Relaxed structures from a DFT study of a Se vacancy near the interface of amorphous Al2O3 on monolayer WSe2

They can include metastable forms and reference structures, such as a clean host or a free molecule. Learned potentials proposed many of the starting structures, and made any amorphous part.

A periodic cell (Al128H16O200Se63W32, charge -2), relaxed in HSE06+D3(BJ):
439
Lattice="13.1978 11.4296 0 -13.1978 11.4296 0 0 0 19.3007" pbc="T T T"
Se -6.097 6.383 1.626
Se 5.454 9.151 1.629
Se -7.761 9.278 1.617
Se -4.452 9.271 1.643
Se 3.793 12.056 1.633
Se -6.124 12.159 1.649
Se 2.132 14.94 1.629
Se 5.448 14.938 1.635
Se 0.47 17.822 1.636
Se 3.788 17.805 1.599
Se 2.137 20.7 1.624
Se 0.514 0.706 1.682
Se -1.165 3.58 1.742
Se 2.156 3.671 1.73
Se -2.785 6.422 1.745
Se 0.555 6.367 1.715
Se 7.036 6.436 1.651
Se 2.224 9.077 1.728
Se -1.132 9.233 1.673
Se 8.746 9.259 1.664
Se 0.519 12.049 1.661
Se -2.808 12.124 1.703
Se 7.1 12.087 1.656
Se 10.399 12.129 1.689
Se -9.413 12.176 1.659
Se -4.485 14.999 1.683
Se -1.18 14.997 1.702
Se 8.741 14.969 1.681
Se -7.811 15.122 1.739
Se -2.828 17.854 1.692
Se -1.162 20.706 1.65
W -9.408 8.283 3.25
W -4.481 5.444 3.325
W 3.96 8.069 3.33
W -6.121 8.299 3.268
W -2.812 8.345 3.333
W 7.108 8.303 3.331
W -1.125 11.133 3.32
W 2.17 11.11 3.303
W 5.441 11.12 3.295
W -11.035 11.166 3.301
W -7.767 11.182 3.292
W -4.503 11.159 3.311
W 8.745 11.153 3.325
W 12.062 11.166 3.323
W -6.118 14.044 3.334
W 0.496 13.994 3.301
W 3.787 13.987 3.279
W 7.089 14.002 3.311
W -9.44 14.058 3.35
W -2.823 14.059 3.334
W -4.479 16.896 3.333
W -1.158 16.893 3.327
W 2.14 16.862 3.266
W 5.433 16.864 3.27
W 0.493 19.73 3.28
W -2.799 19.755 3.321
W -2.82 2.599 3.351
W 0.5 2.607 3.356
W -1.149 5.455 3.388
W 5.398 5.65 3.382
W 0.459 8.237 3.359
W 2.131 5.499 3.477
Se -6.145 6.405 4.936
Se -7.783 9.246 4.909
Se -4.507 9.245 4.941
Se 2.227 9.162 4.918
Se -2.809 12.112 4.924
Se 0.539 12.089 4.939
Se 3.8 12.085 4.939
Se 2.15 14.961 4.933
Se 5.421 14.96 4.936
Se 0.515 17.823 4.939
Se 3.785 17.812 4.912
Se 2.165 20.656 4.913
Se 0.525 0.68 4.956
Se -1.165 3.534 5.014
Se 2.127 3.54 5.037
Se -2.842 6.429 4.98
Se 7.101 6.413 5.011
Se 5.418 9.232 4.969
Se -1.155 9.259 4.997
Se 8.75 9.252 4.971
Se -9.401 12.126 4.968
Se -6.14 12.128 4.965
Se 7.074 12.094 4.957
Se 10.399 12.109 4.978
Se -7.766 15.041 4.971
Se -4.48 14.995 4.986
Se -1.137 14.977 4.97
Se 8.711 14.971 4.987
Se -2.807 17.852 4.969
Se -1.129 20.686 4.959
Se 0.45 6.388 5.069
Se 3.769 6.356 5.138
H 1.445 8.167 7.133
H -11.478 11.169 7.112
H 1.653 11.209 7.143
H 1.467 19.533 7.106
H -3.644 6.25 7.427
Al -2.684 11.87 7.429
H -3.674 17.699 7.422
H -5.74 8.547 7.717
H 7.459 8.59 7.705
O -3.482 10.286 7.72
O -0.966 12.047 7.723
O 12.344 12.084 7.701
O -6.22 9.383 7.808
O 6.967 9.413 7.828
O 9.708 10.308 7.779
O -11.709 10.575 7.833
O 1.405 2.251 7.94
O 1.441 10.605 7.861
O 1.352 13.615 7.928
O -3.735 5.471 7.975
O 1.335 7.725 7.988
Al 10.625 11.867 8.011
O -3.744 16.911 7.958
O 1.351 19.126 7.975
O 4.23 7.524 8.112
O -4.088 12.593 8.092
O 4.231 18.955 8.092
O -6.322 6.148 8.164
O 6.864 6.125 8.169
O 9.107 12.602 8.235
O -1.156 6.075 8.348
O -1.057 9.042 8.325
O -6.098 14.831 8.299
O -1.475 14.799 8.325
O 7.067 14.846 8.325
O -1.187 17.554 8.346
O -1.511 3.308 8.398
Al -5.143 10.91 8.37
Al 8.036 10.933 8.39
O -6.561 11.894 8.355
O 6.625 11.94 8.359
O -8.894 13.379 8.39
O 4.269 13.385 8.397
O -1.037 20.479 8.356
Al -0.221 2.226 8.474
O 4.393 4.734 8.521
Al -7.875 8.955 8.47
Al 5.317 8.953 8.485
Al -0.283 13.62 8.469
O 4.395 16.177 8.511
O -8.963 10.326 8.601
O 4.229 10.327 8.605
Al -0.186 22.071 8.619
Al -0.334 7.474 8.708
Al -0.234 10.63 8.685
Al -7.797 14.74 8.677
Al 5.372 14.738 8.693
Al -0.303 18.903 8.715
Al -2.253 4.811 8.847
Al -5.251 4.978 8.828
Al -2.257 16.257 8.821
Al -5.248 16.397 8.818
Al 5.356 6.318 8.892
Al 5.362 17.752 8.888
Al 2.729 7.377 9.016
Al -8.136 11.863 8.991
Al 5.045 11.871 8.99
Al -4.883 13.778 9.048
Al 2.744 18.797 9.021
Al 10.587 9.499 9.062
Al -2.597 9.585 9.084
Al -10.561 13.473 9.068
Al 2.588 13.454 9.066
Al 8.249 13.791 9.117
Al -10.734 10.318 9.369
Al 2.451 10.309 9.37
O -3.893 3.727 9.549
O -3.856 15.151 9.519
O 11.365 11.077 9.651
O 2.277 5.889 9.807
O -7.293 8.037 9.817
O 5.917 8.024 9.824
O -1.699 10.944 9.821
O 2.301 17.312 9.821
O -3.326 8.279 9.916
O -3.403 19.68 9.896
O -10.456 11.943 10.013
O 2.724 11.935 10.023
O 0.745 21.568 10.043
Al 3.566 4.663 10.147
O 0.776 10.093 10.064
O -4.734 10.495 10.087
O 8.386 10.507 10.118
O -0.032 1.752 10.236
O 2.919 8.694 10.207
O -0.057 13.186 10.235
Al 3.589 16.066 10.158
O 2.898 20.135 10.198
O 2.489 3.222 10.414
O 2.455 14.65 10.398
O 0.085 7.445 10.475
O -7.837 14.778 10.497
O 5.284 14.814 10.515
O 0.143 18.892 10.466
O 4.898 5.893 10.633
O -5.385 13.164 10.593
O 4.901 17.345 10.632
O -5.603 5.038 10.669
O -2.539 5.522 10.662
O -8.069 12.065 10.734
O 5.108 12.06 10.734
O 7.745 13.184 10.659
O -5.582 16.447 10.66
O -2.548 16.96 10.655
Al 0.994 5.998 11.095
Al -4.589 8.974 11.12
Al 8.558 8.987 11.127
Al 1.018 17.429 11.101
Al -3.959 4.46 11.238
Al -1.228 12.126 11.151
Al 11.958 12.174 11.151
Al -3.946 15.87 11.219
O 0.065 4.465 11.255
Al -2.445 7.277 11.295
O 0.063 15.914 11.257
Al -2.492 18.707 11.282
Al -0.007 9.243 11.405
Al -4.577 11.727 11.428
Al 0 20.662 11.378
Al 0.915 2.808 11.495
Al -7.419 7.698 11.492
Al 5.768 7.691 11.499
Al 8.569 11.733 11.454
Al 6.148 13.245 11.54
Al -6.978 13.256 11.47
Al 0.887 14.248 11.487
Al -7.176 16.165 11.553
Al 6.008 16.183 11.566
Al 3.533 12.042 11.663
Al -9.651 12.064 11.659
O -2.926 12.379 11.684
O 10.249 12.371 11.669
O -1.717 20.301 11.716
O -1.688 8.843 11.828
O -4.086 7.449 11.958
Al 3.012 8.688 11.99
O -6.243 8.943 11.991
O 6.922 8.947 12.012
O -4.105 18.901 11.974
Al 3.012 20.131 11.982
O -2.757 3.488 12.161
Al -1.465 4.724 12.175
O -2.744 14.923 12.158
Al -1.466 16.173 12.172
O -0.56 22.279 12.245
O -0.526 10.85 12.292
O 2.045 6.181 12.435
O -9.575 10.38 12.384
O 3.631 10.365 12.4
O -4.081 10.097 12.492
O 9.097 10.105 12.492
O -6.079 11.88 12.513
O -11.324 12.445 12.526
O 2.046 17.63 12.453
O 1.334 20.311 12.537
O -0.637 1.859 12.644
O -6.752 6.381 12.613
O 6.45 6.367 12.601
O -8.798 7.821 12.605
O 4.395 7.797 12.616
O 1.339 8.862 12.553
O 7.074 11.864 12.558
O 1.904 12.427 12.553
O -6.574 14.702 12.614
O 6.605 14.721 12.624
O -1.515 17.922 12.65
O -1.514 6.463 12.674
O -0.601 13.301 12.653
O -8.905 13.328 12.791
O 4.328 13.327 12.787
O 1.802 3.461 13.043
O 4.546 4.758 12.995
O 1.81 14.888 13.038
O 4.537 16.206 13.003
O -4.459 5.113 13.112
Al -5.087 6.753 13.129
Al -2.325 10.011 13.113
Al 10.858 10.027 13.07
O -4.45 16.547 13.113
Al -5.094 18.18 13.139
Al -2.573 13.372 13.223
Al 10.604 13.37 13.222
Al 0.331 0.526 13.465
Al 0.354 11.954 13.48
Al -5.762 9.673 13.571
Al 7.391 9.671 13.595
Al 2.649 5.105 13.68
Al 2.654 16.54 13.684
O -0.963 4.284 13.823
Al 5.017 6.452 13.767
O 8.741 13.643 13.765
O -4.44 13.651 13.778
Al -5.246 15.199 13.848
O -0.96 15.734 13.821
Al 5.007 17.916 13.769
Al -10.453 13.4 13.873
Al 2.763 13.402 13.875
Al -7.989 14.626 13.872
Al 5.214 14.651 13.893
Al 7.945 15.197 13.85
Al -9.218 10.404 14.108
Al 3.975 10.398 14.126
O -2.361 11.527 14.065
O 10.838 11.527 14.055
Al -5.662 12.447 14.105
Al 7.531 12.44 14.138
Al -1.373 7.094 14.292
O -5.267 8.047 14.32
O 7.908 8.043 14.327
Al 1.209 8.995 14.288
Al 0.502 14.986 14.346
Al -1.366 18.526 14.275
Al 1.212 20.431 14.274
Al 0.501 3.558 14.36
O -2.208 8.705 14.418
O -2.194 20.144 14.369
O -7.583 9.998 14.576
O 5.607 9.98 14.604
O 0.535 10.572 14.713
O 0.525 22.005 14.686
O 0.975 1.878 14.839
O 3.586 6.198 14.79
O -10.282 9.123 14.81
O 2.911 9.124 14.831
O -5.233 10.896 14.766
O 7.957 10.882 14.781
O -9.844 11.902 14.842
O 0.98 13.312 14.848
O -6.627 15.736 14.821
O 6.567 15.743 14.83
O 3.583 17.633 14.799
O 3.685 3.211 14.918
O 0.233 7.676 14.935
O 3.368 11.911 14.853
O -7.034 13.24 14.89
O 6.165 13.251 14.914
O 3.687 14.649 14.926
O 0.241 19.105 14.914
O -2.198 2.341 14.971
O 1.438 4.91 15.008
O -2.176 13.771 14.976
O 1.432 16.344 15.002
Al -1.956 4.079 15.322
Al -1.95 15.514 15.321
O 5.879 6.931 15.407
O -7.343 6.998 15.392
O -2.075 5.963 15.47
O -2.058 17.404 15.46
Al -2.517 12.105 15.737
Al 10.687 12.11 15.733
O -3.742 4.191 15.929
O -3.727 15.632 15.929
Al -5.609 7.666 16.05
Al 7.599 7.653 16.063
Al -2.595 20.401 16.111
O -0.365 3.631 16.227
Al -2.595 8.958 16.154
O -0.353 15.058 16.232
Al 4.424 6.444 16.298
Al -7.385 10.185 16.347
Al 4.433 17.885 16.3
Al 5.806 10.17 16.38
O -4.191 12.656 16.408
O 8.991 12.651 16.39
O -3.762 7.724 16.541
O -3.235 10.497 16.546
O 9.968 10.502 16.538
Al 0.243 10.598 16.532
Al -4.92 10.943 16.518
Al 8.277 10.934 16.527
O -0.908 11.974 16.537
O 12.304 11.997 16.529
Al 6.658 16.135 16.526
Al -6.55 16.157 16.513
O -3.751 19.158 16.501
Al 0.244 22.045 16.512
Al -3.534 5.944 16.644
Al -10.124 8.985 16.625
Al 3.074 8.992 16.646
Al -9.938 11.969 16.61
Al 3.255 11.981 16.621
Al 0.323 13.306 16.642
Al 0.364 1.901 16.664
Al 3.651 3.485 16.672
Al 0.929 4.825 16.686
Al -7.072 13.222 16.663
Al 6.123 13.214 16.684
Al 3.665 14.941 16.683
Al 0.931 16.271 16.681
Al -3.503 17.385 16.653
Al 0.229 19.27 16.736
O -5.426 6.009 16.798
Al 0.243 7.828 16.764
O -5.985 9.246 16.78
O 7.213 9.232 16.794
O -5.394 17.426 16.834
O 4.866 4.806 16.947
O -0.997 9.086 16.902
O -9.08 10.406 16.92
O 4.11 10.421 16.939
O -1 20.532 16.864
O 1.391 9.204 16.984
O -6.56 11.61 17.046
Al -4.187 14.28 17.01
Al 9.015 14.266 17.015
O 4.89 16.253 16.952
O 1.388 20.63 16.957
O 6.635 11.601 17.063
O -11.635 11.945 17.056
O 1.555 11.965 17.062
O -8.821 13.317 17.121
O 4.373 13.333 17.134
O -6.008 14.563 17.212
O 7.192 14.553 17.235
O 2.036 3.568 17.276
O 3.824 7.644 17.307
O 2.085 15.112 17.327
O 3.777 19.053 17.316
O 0.56 6.309 17.43
O 0.436 17.734 17.424
O -2.82 5.419 18.137
O -2.677 16.934 18.132
O -2.921 2.829 18.219
O -2.937 14.312 18.228
H -1.791 17.285 18.241
O -0.323 2.197 18.403
H -1.314 2.378 18.377
H -2.767 3.782 18.424
O -0.332 13.617 18.394
H -1.317 13.824 18.382
H -2.754 15.264 18.404
H -2.586 6.046 18.82
H 0.083 2.84 18.994
H 0.102 14.248 18.977
